Relaxed structures from a DFT study of these cases:
- MoO2Cl2 adsorbed on a full inhibitor layer of (dimethylamino)dimethyl(octyl)silane (bound by SiMe2(nOct)(NMe2) + H* → SiC10H23* + C2H7N; 2.8 per nm²) on amorphous SiO2 with 4.1 OH per nm²
- the reaction O-[C10H23Si]* + MoO2Cl2 → O-MoOCl2(O[C10H23Si])* at a full inhibitor layer of (dimethylamino)dimethyl(octyl)silane (bound by SiMe2(nOct)(NMe2) + H* → SiC10H23* + C2H7N; 2.8 per nm²) on amorphous SiO2 with 4.1 OH per nm²
- the reaction O-H* + MoO2Cl2 → O-MoO2Cl* + HCl at a full inhibitor layer of (dimethylamino)dimethyl(octyl)silane (bound by SiMe2(nOct)(NMe2) + H* → SiC10H23* + C2H7N; 2.8 per nm²) on amorphous SiO2 with 4.1 OH per nm²
- MoO2Cl2 adsorbed on a full inhibitor layer of (dimethylamino)dimethyl(octyl)silane (bound by SiMe2(nOct)(NMe2) + H* → SiC10H23* + C2H7N; 2.8 per nm²), less one molecule per cell, on amorphous SiO2 with 4.1 OH per nm²
- the reaction O-H* + MoO2Cl2 → O-MoO2Cl* + HCl at a full inhibitor layer of (dimethylamino)dimethyl(octyl)silane (bound by SiMe2(nOct)(NMe2) + H* → SiC10H23* + C2H7N; 2.8 per nm²), less one molecule per cell, on amorphous SiO2 with 4.1 OH per nm²
- the reaction O-[C10H23Si]* + MoO2Cl2 → O-MoOCl2(O[C10H23Si])* at a full inhibitor layer of (dimethylamino)dimethyl(octyl)silane (bound by SiMe2(nOct)(NMe2) + H* → SiC10H23* + C2H7N; 2.8 per nm²), less one molecule per cell, on amorphous SiO2 with 4.1 OH per nm²

They can include metastable forms and reference structures, such as a clean host or a free molecule. Learned potentials proposed many of the starting structures, and made any amorphous part.

A slab (C40Cl2H100MoO62Si33), relaxed in r2SCAN+rVV10 with the first 34 atoms held:
238
Lattice="12.0481 0 0 -0.1842 12.0409 0 0 0 35" pbc="T T F"
H 6.495 8.504 6
H 1.397 2.37 6.221
H 5.891 4.253 6.189
H 11.44 11.547 6.236
O 0.269 11.591 6.618
O 0.771 2.226 6.933
O 8.161 3.645 7.092
H 10.633 4.226 7.212
Si 6.606 3.958 7.436
Si 6.571 8.685 7.449
Si 0.771 0.764 7.654
O 7.192 10.182 7.743
H 2.94 4.14 7.884
Si 9.444 3.98 8.027
O 5.941 2.668 8.147
O 7.549 7.546 8.092
O 5.076 8.57 8.086
O 2.237 0.405 8.21
O 6.488 5.182 8.481
O 9.145 0.083 8.704
O 11.695 0.874 8.784
O 9.067 5.368 8.81
O 3.884 10.753 8.875
O 9.703 2.679 8.951
Si 7.654 6.183 8.968
Si 7.948 10.878 9.001
Si 3.326 0.06 9.346
Si 10.2 1.178 9.301
Si 4.285 9.267 9.312
O 8.806 9.659 9.647
O 2.968 8.441 9.835
O 6.863 11.426 10.101
O 5.329 9.28 10.562
O 2.308 11.819 10.685
Si 3.005 4.293 9.331
O 3.02 5.89 9.451
O 4.476 1.161 9.663
Si 5.365 2.516 9.672
O 4.371 3.738 9.991
O 1.787 3.608 10.159
O 7.307 6.44 10.527
Si 2.859 7.017 10.564
O 6.525 2.645 10.821
O 10.314 1.079 10.909
Si 9.207 9.467 11.207
O 1.416 6.79 11.265
O 10.706 9.972 11.448
O 11.72 3.231 11.578
O 4.144 7.021 11.57
Si 1.286 3.31 11.675
O 9 7.958 11.722
Si 7.101 11.461 11.709
O 9.04 3.144 11.83
Si 4.962 8.399 11.907
Si 10.448 2.316 11.961
Si 7.585 2.442 12.037
Si 7.656 7.082 11.962
Si 1.99 0.295 12.126
O 7.872 0.858 12.102
O 8.209 10.371 12.087
O 1.97 1.927 12.217
O 0.301 11.827 12.314
O 6.404 7.992 12.508
O 1.666 4.577 12.647
Si 1.15 6.126 12.723
O 5.85 11.193 12.701
O 3.94 9.234 12.842
Si 11.43 10.587 12.752
O 7.945 5.993 13.11
O 11.673 6.204 13.27
O 0.298 9.362 13.282
O 2.712 11.611 13.262
O 10.734 1.775 13.453
O 7.107 2.808 13.556
O 1.943 7.155 13.721
O 10.36 11.194 13.817
Si 3.332 10.269 13.929
Si 1.15 8.462 14.325
Si 5.933 11.214 14.348
Si 10.271 0.622 14.495
Si 8.278 6.232 14.692
O 6.181 0.701 14.827
O 8.727 0.979 14.821
Si 7.343 1.812 14.835
Si 11.234 6.56 14.821
O 9.695 7.017 14.804
H 7.19 9.397 14.822
H 4.341 5.916 14.875
O 2.278 9.472 14.882
O 7.16 10.356 14.941
O 4.52 10.69 14.915
O 7.132 7.192 15.326
H 2.155 3.742 15.401
H 5.398 4.615 15.435
O 0.082 7.833 15.361
H 0.814 2.59 15.516
O 8.508 4.854 15.479
H 7.84 4.21 15.757
O 11.532 5.308 15.751
C 4.86 5.513 15.751
O 11.091 0.678 15.875
H 10.543 9.551 15.97
C 1.437 3.283 16.087
O 7.166 2.641 16.22
H 4.232 8.565 16.204
H 1.345 11.104 16.417
H 4.094 5.2 16.465
Si 5.98 6.813 16.478
H 2 2.697 16.817
H 9.136 10.249 16.765
Si 0.377 4.563 16.92
C 5.015 8.33 16.923
C 10.213 10.081 16.861
H 5.656 9.209 17.017
H 4.278 1.839 17.076
H 7.664 11.936 17.111
H 2.201 6.21 17.178
Si 11.122 11.675 17.163
C 0.917 11.488 17.349
H 5.947 11.657 17.381
H 1.488 0.469 17.454
H 10.584 3.07 17.547
H 8.767 7.267 17.602
C 7 0.173 17.737
Si 6.661 2.007 17.71
H 10.366 9.415 17.716
H 4.628 3.409 17.821
H 7.355 5.253 17.77
H 3.442 10.509 17.849
C 4.841 2.338 17.869
C 1.449 5.785 17.856
H 4.531 8.165 17.89
C 6.915 6.23 17.982
C 11.174 3.825 18.073
H 0.852 6.633 18.212
H 10.494 4.61 18.414
C 8.039 7.176 18.418
H 1.184 9.584 18.352
H 9.598 0.827 18.498
C 1.41 10.644 18.528
H 8.613 3.137 18.65
H 7.652 8.19 18.583
C 10.582 0.401 18.703
H 2.549 4.116 18.694
H 4.469 1.966 18.829
H 6.209 6.076 18.808
C 2.908 10.819 18.756
H 7.029 11.877 18.753
H 11.629 3.361 18.949
H 3.117 11.89 18.869
C 7.621 2.893 19.046
C 2.129 5.072 19.033
H 3.986 6.161 18.984
H 11.21 1.192 19.111
H 10.687 7.421 19.074
H 7.138 3.856 19.239
H 5.481 10.097 19.195
H 0.87 10.917 19.445
H 10.268 11.673 19.472
H 8.988 5.623 19.555
O 1.629 1.709 19.713
C 3.241 5.852 19.726
C 8.761 6.69 19.671
H 1.371 4.81 19.782
H 3.33 8.998 19.841
C 10.051 7.438 19.969
C 3.484 10.078 19.958
C 4.969 10.377 20.121
H 8.201 1.163 20.232
H 2.833 6.776 20.155
H 9.833 8.497 20.166
H 5.101 11.463 20.215
C 7.787 2.165 20.384
H 4.364 4.135 20.375
H 7.629 9.909 20.432
H 8.084 6.755 20.533
H 0.643 7.691 20.495
H 9.673 3.084 20.812
C 3.911 5.031 20.822
H 6.809 2.021 20.864
H 11.057 5.795 20.922
H 2.942 10.362 20.872
H 5.781 6.098 20.971
C 10.827 6.848 21.139
H 5.609 8.603 21.159
C 8.712 2.932 21.322
C 5.67 9.69 21.285
Mo 1.693 1.642 21.387
C 0.076 7.595 21.43
C 7.135 10.105 21.392
H 8.304 3.937 21.497
H 3.138 4.672 21.512
H 7.188 11.19 21.544
C 4.962 5.779 21.628
H 11.889 8.62 21.747
O 1.178 3.142 21.937
Cl 3.812 1.259 22.041
H 4.519 6.699 22.03
H 10.186 6.841 22.029
H 1.225 5.922 22.134
Cl 0.267 0.081 22.151
H 5.153 9.92 22.226
H 5.93 4.01 22.392
H 7.883 8.31 22.352
H 9.331 1.227 22.478
C 0.957 6.926 22.482
C 7.89 9.392 22.505
H 1.896 7.483 22.568
H 8.933 9.713 22.554
C 8.955 2.243 22.656
C 5.527 4.956 22.778
H 7.484 5.833 22.916
H 10.898 3.083 23.006
H 8.002 2.123 23.187
C 9.942 3.001 23.535
H 4.708 4.681 23.456
H 7.434 9.589 23.479
C 6.613 5.679 23.565
H 9.586 4.031 23.672
H 11.475 6.17 23.834
H 6.257 6.68 23.834
C 0.302 6.823 23.855
H -0.025 7.805 24.207
H 0.559 3.737 24.378
H 7.362 3.916 24.581
H 0.994 6.416 24.595
H 10.533 1.337 24.762
C 7.031 4.929 24.822
C 10.149 2.356 24.9
H 0.872 2.179 25.149
C 0.481 3.187 25.317
H 7.85 5.431 25.341
H 9.174 2.251 25.389
H 6.195 4.844 25.519
C 11.091 3.128 25.821
H 1.134 3.679 26.041
H 10.707 4.147 25.951
H 11.075 2.667 26.813

A slab (C40Cl2H100MoO62Si33), relaxed in r2SCAN+rVV10 with the first 34 atoms held:
238
Lattice="12.0481 0 0 -0.1842 12.0409 0 0 0 35" pbc="T T F"
H 6.495 8.504 6
H 1.397 2.37 6.221
H 5.891 4.253 6.189
H 11.44 11.547 6.236
O 0.269 11.591 6.618
O 0.771 2.226 6.933
O 8.161 3.645 7.092
H 10.633 4.226 7.212
Si 6.606 3.958 7.436
Si 6.571 8.685 7.449
Si 0.771 0.764 7.654
O 7.192 10.182 7.743
H 2.94 4.14 7.884
Si 9.444 3.98 8.027
O 5.941 2.668 8.147
O 7.549 7.546 8.092
O 5.076 8.57 8.086
O 2.237 0.405 8.21
O 6.488 5.182 8.481
O 9.145 0.083 8.704
O 11.695 0.874 8.784
O 9.067 5.368 8.81
O 3.884 10.753 8.875
O 9.703 2.679 8.951
Si 7.654 6.183 8.968
Si 7.948 10.878 9.001
Si 3.326 0.06 9.346
Si 10.2 1.178 9.301
Si 4.285 9.267 9.312
O 8.806 9.659 9.647
O 2.968 8.441 9.835
O 6.863 11.426 10.101
O 5.329 9.28 10.562
O 2.308 11.819 10.685
Si 3.011 4.296 9.328
O 3.038 5.893 9.445
O 4.476 1.16 9.662
Si 5.367 2.514 9.675
O 4.373 3.737 9.992
O 1.788 3.619 10.154
O 7.304 6.443 10.527
Si 2.863 7.015 10.56
O 6.513 2.633 10.84
O 10.302 1.076 10.908
O 1.413 6.784 11.243
Si 9.202 9.465 11.21
O 11.712 3.231 11.548
O 10.695 9.984 11.452
O 4.142 7.023 11.573
Si 1.277 3.315 11.665
O 8.994 7.956 11.729
Si 7.099 11.457 11.709
O 9.027 3.148 11.808
Si 10.436 2.326 11.943
Si 4.956 8.403 11.909
Si 7.647 7.081 11.965
Si 1.982 0.305 12.119
O 7.866 0.851 12.124
Si 7.583 2.438 12.053
O 8.206 10.369 12.09
O 1.97 1.937 12.208
O 0.284 11.859 12.291
O 6.398 7.995 12.512
O 1.639 4.581 12.643
Si 1.128 6.131 12.701
Si 11.427 10.613 12.744
O 5.843 11.17 12.691
O 3.928 9.237 12.839
O 7.918 5.982 13.11
O 11.637 6.226 13.211
O 0.323 9.398 13.245
O 2.689 11.612 13.264
O 10.714 1.8 13.437
O 7.146 2.804 13.586
O 1.913 7.156 13.708
O 10.376 11.217 13.832
Si 3.318 10.271 13.927
Si 1.133 8.476 14.299
Si 5.934 11.196 14.337
Si 10.307 0.654 14.504
Si 8.248 6.2 14.696
O 6.216 0.685 14.792
H 4.379 5.898 14.794
Si 11.207 6.565 14.766
O 9.661 6.992 14.801
H 7.174 9.372 14.831
O 8.771 0.991 14.9
Si 7.369 1.798 14.864
O 2.268 9.467 14.881
O 7.148 10.331 14.945
O 4.51 10.699 14.908
O 0.023 7.863 15.299
O 7.1 7.141 15.353
H 5.278 4.546 15.496
O 8.485 4.82 15.478
O 11.576 5.301 15.662
C 4.792 5.498 15.725
O 11.214 0.754 15.826
H 7.809 4.199 15.787
H 10.705 9.618 16.124
H 0.836 2.7 16.228
H 2.179 3.848 16.184
H 4.215 8.526 16.17
O 7.132 2.606 16.256
H 3.95 5.289 16.39
H 1.549 11.292 16.4
Si 5.932 6.759 16.485
C 1.343 3.49 16.79
H 9.291 10.429 16.789
C 4.968 8.281 16.917
C 10.355 10.231 16.954
H 4.157 2.422 17.078
Si 0.128 4.849 17.137
H 5.599 9.162 17.053
H 5.447 11.85 17.104
Si 11.297 11.823 17.155
C 1.092 11.6 17.345
H 1.669 6.778 17.359
H 7.187 11.738 17.404
H 1.69 0.55 17.575
H 10.295 3.37 17.56
C 6.443 0.174 17.733
Si 6.513 2.036 17.728
H 1.748 3.048 17.702
H 8.705 7.19 17.681
C 4.789 2.695 17.927
H 7.272 5.202 17.903
H 0.041 7.143 17.853
H 4.441 8.1 17.859
H 10.441 9.635 17.866
H 4.765 3.781 18.038
C 6.825 6.192 18.031
C 0.831 6.387 17.952
H 3.566 10.497 17.964
C 10.717 4.222 18.098
H 1.239 9.592 18.14
H 9.942 4.99 18.151
C 7.909 7.197 18.437
H 7.505 8.218 18.418
C 1.475 10.616 18.458
H 9.772 0.872 18.57
C 10.835 0.646 18.672
H 8.638 2.759 18.744
H 4.336 2.261 18.824
H 6.084 6.095 18.835
C 2.948 10.692 18.847
H 6.053 11.876 18.751
H 11.366 1.58 18.864
H 3.356 6.157 19.019
C 7.623 2.616 19.125
H 10.958 3.902 19.115
H 2.595 4.59 19.204
H 3.183 11.723 19.152
H 10.41 7.843 19.289
C 1.249 6.266 19.421
H 0.87 10.801 19.355
H 7.299 3.604 19.475
H 5.443 9.675 19.546
H 10.952 0.002 19.55
C 2.609 5.608 19.61
H 3.125 8.702 19.652
C 8.529 6.958 19.81
H 8.906 5.929 19.878
H 1.28 7.262 19.88
H 7.879 0.629 19.956
H 0.496 5.704 19.989
H 9.265 8.967 19.989
C 3.33 9.734 19.97
O 1.759 2.06 20.054
C 9.657 7.944 20.082
C 7.658 1.642 20.308
C 4.786 9.855 20.405
H 7.754 7.05 20.581
H 5.159 5.446 20.665
H 4.978 10.89 20.718
H 6.663 1.58 20.77
H 4.383 3.891 20.835
H -0.05 8.995 20.754
H 2.679 9.911 20.837
H 9.688 1.934 20.921
C 3.052 5.569 21.065
H 5.176 7.88 21.18
C 4.407 4.906 21.256
C 8.69 1.985 21.375
C 10.348 7.797 21.429
H 7.297 9.228 21.374
H 3.087 6.592 21.462
H 10.841 6.816 21.482
C 5.173 8.917 21.543
Mo 1.865 1.48 21.626
O 1.027 0.026 21.67
H 8.56 3.019 21.715
H 2.295 5.044 21.661
C 11.38 8.899 21.655
H 10.86 9.861 21.765
H 8.536 0.001 22.186
Cl 4.016 1.13 22.174
H 6.966 4.83 22.228
H 9.6 7.809 22.228
C 6.528 9.248 22.156
H 4.406 8.96 22.328
H 6.259 3.238 22.379
H 6.504 10.278 22.529
C 8.621 1.03 22.56
C 4.875 4.843 22.702
H 0.817 7.757 22.709
C 6.265 4.237 22.83
H 10.721 0.829 22.902
H 7.015 7.277 22.929
C 0.24 8.678 22.86
H 0.968 9.494 22.906
Cl 0.901 2.932 23.04
H 7.703 1.22 23.132
H 4.873 5.853 23.13
H 4.161 4.259 23.298
C 6.917 8.306 23.287
C 9.831 1.116 23.476
H 7.868 8.59 23.742
H 9.99 2.157 23.784
H 6.158 8.309 24.074
H 10.877 7.727 24.219
C 11.531 8.601 24.179
H 7.763 3.712 24.316
C 6.762 4.148 24.265
H 10.904 9.487 24.313
H 9.268 11.256 24.409
C 9.735 0.232 24.711
H 6.804 5.137 24.726
H 6.098 3.528 24.872
H 11.637 11.801 24.866
H 0.163 8.543 25.031
H 8.924 0.59 25.357
C 11.034 0.177 25.505
H 11.35 1.197 25.75
H 10.405 10.378 26.562
C 10.733 11.396 26.781
H 11.685 11.332 27.31
H 10.001 11.838 27.461

A slab (C40H100O60Si33), relaxed in r2SCAN+rVV10 with the first 34 atoms held:
233
Lattice="12.0481 0 0 -0.1842 12.0409 0 0 0 37.5" pbc="T T F"
H 6.495 8.504 6
H 1.397 2.37 6.221
H 5.891 4.253 6.189
H 11.44 11.547 6.236
O 0.269 11.591 6.618
O 0.771 2.226 6.933
O 8.161 3.645 7.092
H 10.633 4.226 7.212
Si 6.606 3.958 7.436
Si 6.571 8.685 7.449
Si 0.771 0.764 7.654
O 7.192 10.182 7.743
H 2.94 4.14 7.884
Si 9.444 3.98 8.027
O 5.941 2.668 8.148
O 7.549 7.546 8.092
O 5.076 8.57 8.086
O 2.237 0.405 8.21
O 6.488 5.182 8.481
O 9.145 0.083 8.704
O 11.695 0.874 8.784
O 9.067 5.368 8.81
O 3.884 10.753 8.875
O 9.703 2.679 8.951
Si 7.654 6.183 8.968
Si 7.948 10.878 9.001
Si 3.326 0.06 9.347
Si 10.2 1.178 9.301
Si 4.285 9.267 9.312
O 8.806 9.659 9.647
O 2.968 8.441 9.835
O 6.863 11.426 10.101
O 5.329 9.28 10.562
O 2.308 11.819 10.685
Si 3.005 4.292 9.33
O 3.017 5.889 9.453
O 4.476 1.161 9.663
Si 5.365 2.516 9.671
O 4.371 3.738 9.991
O 1.787 3.603 10.155
O 7.306 6.439 10.527
Si 2.857 7.017 10.565
O 6.524 2.643 10.821
O 10.315 1.081 10.91
Si 9.207 9.466 11.208
O 1.412 6.794 11.264
O 10.704 9.974 11.452
O 11.719 3.236 11.576
O 4.141 7.021 11.571
Si 1.286 3.31 11.671
O 9 7.958 11.721
Si 7.101 11.46 11.709
O 9.038 3.145 11.832
Si 4.961 8.399 11.907
Si 10.447 2.32 11.96
Si 7.583 2.441 12.038
Si 7.655 7.082 11.962
Si 1.99 0.295 12.126
O 7.873 0.856 12.103
O 8.208 10.37 12.088
O 1.966 1.927 12.217
O 0.303 11.823 12.317
O 6.402 7.99 12.508
O 1.672 4.579 12.638
Si 1.152 6.127 12.723
O 5.851 11.191 12.703
O 3.939 9.234 12.843
Si 11.426 10.587 12.757
O 7.948 5.992 13.108
O 11.678 6.192 13.278
O 0.283 9.358 13.296
O 2.712 11.613 13.264
O 10.737 1.783 13.453
O 7.101 2.804 13.556
O 1.944 7.157 13.718
O 10.358 11.205 13.818
Si 3.33 10.269 13.93
Si 1.148 8.459 14.331
Si 5.934 11.208 14.351
Si 10.272 0.632 14.497
Si 8.278 6.233 14.69
O 6.184 0.693 14.833
O 8.728 0.986 14.822
Si 7.34 1.81 14.836
Si 11.236 6.55 14.829
O 9.698 7.012 14.807
H 7.186 9.388 14.828
H 4.365 5.89 14.866
O 2.273 9.476 14.882
O 7.157 10.348 14.946
O 4.518 10.689 14.916
H 2.151 3.805 15.245
H 0.846 2.61 15.318
O 7.131 7.198 15.317
O 0.091 7.817 15.369
H 5.423 4.6 15.45
O 8.499 4.855 15.48
H 7.827 4.214 15.757
O 11.518 5.299 15.765
C 4.878 5.499 15.751
O 11.091 0.694 15.878
C 1.464 3.283 15.917
H 10.582 9.579 15.905
O 7.159 2.638 16.22
H 4.225 8.56 16.176
H 1.403 11.254 16.408
H 4.106 5.192 16.462
Si 5.982 6.818 16.472
H 2.066 2.667 16.59
H 9.177 10.236 16.733
C 10.257 10.08 16.814
Si 0.394 4.479 16.856
C 4.992 8.319 16.909
H 4.293 1.726 17.034
H 5.621 9.202 17.039
H 2.226 6.095 17.231
Si 11.138 11.68 17.154
H 7.758 11.969 17.194
H 10.577 2.978 17.398
C 0.935 11.533 17.358
H 6.04 11.632 17.378
H 8.758 7.322 17.528
H 1.471 0.513 17.57
H 10.426 9.394 17.649
Si 6.652 2.002 17.71
H 4.568 3.328 17.745
C 7.053 0.182 17.772
C 4.818 2.268 17.826
H 7.362 5.28 17.782
C 1.454 5.648 17.87
H 4.485 8.127 17.861
H 3.474 10.619 17.857
C 11.228 3.638 17.976
C 6.931 6.264 17.978
H 0.851 6.486 18.242
H 1.241 9.552 18.178
C 8.066 7.213 18.372
H 9.733 0.991 18.501
H 10.605 4.397 18.458
C 1.418 10.595 18.47
H 8.52 3.275 18.59
H 7.677 8.221 18.569
C 10.584 0.347 18.722
H 2.492 3.928 18.702
H 4.441 1.907 18.788
H 11.71 3.049 18.757
H 6.238 6.136 18.82
C 2.897 10.805 18.773
H 7.04 11.907 18.803
C 7.572 2.948 19.032
C 2.1 4.896 19.044
H 3.999 5.905 19.006
H 10.732 7.522 18.951
H 3.05 11.865 19.012
H 7.021 3.869 19.249
H 5.476 10.152 19.189
H 11.298 0.932 19.305
H 9.114 5.666 19.424
H 0.837 10.758 19.388
H 10.038 11.572 19.356
C 8.848 6.718 19.583
C 3.23 5.642 19.744
H 3.358 8.897 19.68
H 1.328 4.653 19.784
C 10.114 7.515 19.859
C 3.47 9.965 19.908
H 2.851 6.592 20.139
H 9.857 8.564 20.058
C 4.941 10.296 20.133
H 8.337 1.267 20.183
H 0.72 7.854 20.332
C 7.872 2.241 20.359
H 7.625 9.807 20.422
H 5.027 11.368 20.362
H 4.297 3.914 20.455
H 8.199 6.728 20.47
H 9.681 3.35 20.596
H 11.21 5.922 20.8
H 2.899 10.142 20.829
H 6.941 2.041 20.906
C 3.86 4.831 20.871
H 5.73 5.898 20.974
C 10.938 6.965 21.015
H 5.624 8.432 20.968
C 8.813 3.084 21.213
C 5.654 9.5 21.216
C 0.157 7.774 21.27
C 7.107 9.939 21.38
H 8.325 4.035 21.466
H -0.12 8.801 21.543
H 3.073 4.503 21.563
H 7.135 11.015 21.592
C 4.924 5.59 21.653
H 10.317 6.938 21.917
H 4.488 6.517 22.046
H 1.364 6.18 22.058
H 9.768 1.445 22.222
H 5.128 9.608 22.174
H 7.846 8.109 22.276
H 5.938 3.851 22.424
C 1.064 7.193 22.351
H 1.988 7.781 22.394
C 9.314 2.41 22.481
H 11.162 3.482 22.515
C 7.852 9.183 22.471
H 8.895 9.502 22.542
C 5.52 4.792 22.805
H 7.426 5.78 22.874
H 8.472 2.182 23.147
C 10.34 3.27 23.209
H 1.02 4.173 23.449
H 7.387 9.341 23.447
H 9.892 4.242 23.453
H 4.72 4.508 23.501
C 6.602 5.553 23.561
C 0.423 7.155 23.733
H 11.61 6.484 23.757
H 6.202 6.523 23.88
H 0.078 8.149 24.03
H 1.606 2.647 24.114
H 11.298 1.645 24.24
C 1.19 3.623 24.377
C 10.884 2.632 24.481
H 7.555 3.83 24.47
H 1.128 6.805 24.489
C 7.136 4.794 24.768
H 1.95 4.167 24.941
H 10.051 2.455 25.171
C 11.954 3.465 25.185
H 7.92 5.354 25.282
H 11.544 4.454 25.42
H 6.338 4.597 25.489
H 0.145 2.998 26.146

A slab (C40H100O60Si33), relaxed in r2SCAN+rVV10 with the first 34 atoms held:
233
Lattice="12.0481 0 0 -0.1842 12.0409 0 0 0 37.5" pbc="T T F"
H 6.495 8.504 6
H 1.397 2.37 6.221
H 5.891 4.253 6.189
H 11.44 11.547 6.236
O 0.269 11.591 6.618
O 0.771 2.226 6.933
O 8.161 3.645 7.092
H 10.633 4.226 7.212
Si 6.606 3.958 7.436
Si 6.571 8.685 7.449
Si 0.771 0.764 7.654
O 7.192 10.182 7.743
H 2.94 4.14 7.884
Si 9.444 3.98 8.027
O 5.941 2.668 8.148
O 7.549 7.546 8.092
O 5.076 8.57 8.086
O 2.237 0.405 8.21
O 6.488 5.182 8.481
O 9.145 0.083 8.704
O 11.695 0.874 8.784
O 9.067 5.368 8.81
O 3.884 10.753 8.875
O 9.703 2.679 8.951
Si 7.654 6.183 8.968
Si 7.948 10.878 9.001
Si 3.326 0.06 9.347
Si 10.2 1.178 9.301
Si 4.285 9.267 9.312
O 8.806 9.659 9.647
O 2.968 8.441 9.835
O 6.863 11.426 10.101
O 5.329 9.28 10.562
O 2.308 11.819 10.685
Si 3.007 4.298 9.329
O 3.04 5.894 9.453
O 4.476 1.159 9.661
Si 5.363 2.516 9.669
O 4.367 3.735 9.992
O 1.782 3.622 10.152
O 7.32 6.459 10.52
Si 2.861 7.019 10.566
O 6.522 2.649 10.811
O 10.33 1.093 10.907
O 1.409 6.779 11.249
Si 9.172 9.476 11.223
O 10.647 10.043 11.466
O 11.727 3.243 11.583
O 4.133 7.034 11.588
Si 1.293 3.315 11.67
Si 7.081 11.497 11.707
O 9.038 3.16 11.804
O 9.003 7.967 11.762
Si 4.975 8.402 11.915
O 7.922 0.872 12.041
Si 10.445 2.336 11.956
Si 7.59 2.449 12.021
Si 7.667 7.059 11.973
Si 2 0.312 12.122
O 8.149 10.361 12.115
O 1.998 1.943 12.209
O 0.29 11.893 12.297
O 6.415 7.966 12.504
O 1.679 4.577 12.647
Si 1.137 6.114 12.704
Si 11.439 10.642 12.733
O 5.829 11.326 12.716
O 3.97 9.278 12.829
O 7.94 5.893 13.042
O 11.647 6.16 13.233
O 0.359 9.417 13.157
O 2.704 11.614 13.26
O 10.736 1.785 13.444
O 7.072 2.787 13.528
O 1.894 7.16 13.708
Si 3.344 10.28 13.935
O 10.422 11.209 13.884
H 4.605 7.039 14.231
Si 1.126 8.504 14.246
H 7.875 10.257 14.364
Si 5.903 11.313 14.371
Si 10.257 0.66 14.502
O 9.257 4.212 14.584
Si 8.499 5.655 14.55
O 8.677 0.9 14.705
H 5.083 4.1 14.675
Si 7.363 1.851 14.848
Si 11.229 6.561 14.772
O 6.144 0.783 14.914
O 9.639 6.793 14.861
O 2.262 9.474 14.855
O 7.077 10.334 14.897
O 4.509 10.734 14.938
H 5.646 8.212 15.084
H 9.97 4.12 15.226
C 4.967 7.367 15.205
O -0.05 7.94 15.208
H 3.73 4.649 15.647
O 7.337 5.785 15.632
C 4.799 4.423 15.682
H 1.694 11.598 15.748
O 11.731 5.401 15.778
H 4.096 7.711 15.77
O 10.959 0.826 15.937
H 1.572 1.263 15.93
H 10.927 9.867 16.041
Si 5.763 5.964 16.112
O 7.38 2.655 16.234
H 4.952 3.582 16.356
C 1.608 0.317 16.485
H 1.807 7.339 16.696
H 2.698 5.866 17.007
C 11.156 10.254 17.031
Si 11.713 12.03 17.036
H 3.634 0.719 17.102
H 1.459 3.375 17.237
Si 0.291 5.516 17.336
H 8.283 11.985 17.291
C 1.884 6.494 17.385
H 11.785 3.133 17.532
H -0.129 9.603 17.469
C 2.692 0.395 17.562
H 10.251 10.161 17.64
H 3.175 10.39 17.6
H 6.552 11.809 17.572
Si 7.451 2.149 17.82
C 0.597 3.749 17.798
C 7.635 0.294 17.905
C 5.768 6.416 17.941
H 10.941 7.433 17.939
H 5.321 7.416 18.001
H 9.833 2.461 18.191
H 9.004 3.996 18.198
H 2.425 1.169 18.294
H 5.003 2.252 18.271
H 10.071 5.941 18.289
C 11.051 6.419 18.337
H 7.758 7.193 18.276
C 2.762 11.127 18.3
H 5.059 5.763 18.465
C 8.944 2.969 18.578
H 7.609 5.483 18.615
C 5.906 2.667 18.725
C 7.09 6.443 18.713
H 3.178 7.62 18.684
H 1.816 10.703 18.663
C 11.606 0.549 18.79
H 5.8 3.753 18.767
C 2.262 7.029 18.771
H 0.806 3.618 18.86
H 7.644 12.032 18.939
H 11.981 1.541 19.028
H 10.546 0.498 19.051
H 1.493 7.726 19.123
H 4.623 11.795 19.134
H 3.109 5.147 19.374
H 11.332 6.51 19.389
H -0.106 11.876 19.436
H 4.61 9.366 19.511
C 3.704 11.312 19.483
H 5.949 2.298 19.755
C 2.491 5.941 19.816
H 11.507 9.184 19.901
H 9.466 8.034 19.96
C 8.971 2.984 20.112
H 1.542 5.461 20.089
H 10.45 4.527 20.177
C 6.852 6.726 20.195
C 4.041 10.008 20.196
H 3.246 12.011 20.197
H 6.294 7.666 20.294
H 11.099 2.92 20.396
H 3.111 9.47 20.412
H 8.829 1.968 20.507
H 8.12 3.569 20.484
H 6.718 10.392 20.493
H 6.187 5.942 20.578
C 10.262 3.569 20.672
H 4.036 7.071 20.777
H 8.719 5.908 20.893
C 8.946 8.047 20.922
H 8.295 8.929 20.911
C -0.109 9.251 20.902
H 0.587 10.093 20.908
H 6.006 11.915 20.975
C 3.176 6.459 21.072
C 8.094 6.79 21.077
H 0.475 8.341 21.071
C 6.171 10.885 21.306
H 4.322 4.682 21.442
C 4.83 10.182 21.49
H 2.502 7.132 21.617
H 10.272 10.298 21.786
H 5.005 9.196 21.938
H 11.773 5.321 21.995
C 3.656 5.354 22.001
C 10.869 9.398 21.975
H 7.777 6.721 22.126
H 10.551 7.277 22.138
C 9.942 8.189 22.07
C 10.277 3.792 22.178
H 4.226 10.741 22.216
H 2.805 4.739 22.319
H 7.968 11.396 22.426
H 0.364 3.764 22.474
H 9.429 4.429 22.46
C 11.573 4.452 22.637
C 7.013 10.887 22.574
H 10.135 2.841 22.705
H 5.215 6.534 22.889
H 11.356 9.551 22.943
H 7.228 9.866 22.903
H 9.375 8.241 23.007
C 4.392 5.887 23.222
H 6.49 11.391 23.391
H 5.616 4.152 23.541
H 0.996 6.437 23.808
H 3.717 6.531 23.801
C 4.948 4.796 24.126
C 11.56 4.911 24.088
H 10.715 5.596 24.24
H 1.641 4.914 24.38
H 4.126 4.154 24.465
C 0.802 5.608 24.501
H 11.379 4.054 24.748
H 6.546 5.963 25.01
C 5.696 5.355 25.329
H 5.044 5.992 25.931
C 0.771 6.13 25.93
H 6.075 4.563 25.976
H -0.038 6.852 26.066
H 1.707 6.622 26.2
H 0.606 5.316 26.64
